Calculated properties

- RbAgInF6 [C2]: HSE06 (remark: without LO-TO splitting) highest optical phonon frequency at Γ 496 cm^-1
- TiMo3Se2Te6 [P3m1], +2% uniaxial strain along [1-100]: rVV10 (remark: without LO-TO splitting) highest optical phonon frequency at Γ 293 cm^-1